Compound, Space group, System, Method, Remark, ω_max(Γ) [cm⁻¹]
Hf3Ge3N8, R3, -, PBE, without LO-TO splitting, 804
CuAu-I ordered In0.5Ga0.5As, -, 6 GPa, PBEsol, without LO-TO splitting, 272